DFT results

Calculations on FeVO3 in P63/mmc with DFT (r2SCAN) yield a maximum on-site magnetic moment of 3.85 Bohr magnetons, a saturation magnetisation μ_0M_s of 0.73 T, a magnitude of the spin polarisation P at the Fermi energy of 78 % and a FM stabilisation energy against the most favourable competing order of -147 meV per magnetic atom. Experimentally, FeVO3 (phase not stated) has a saturation moment per atom of 0.03 μB (4.2 K, at 11 kG, weak net moment, vibrating coil magnetometer).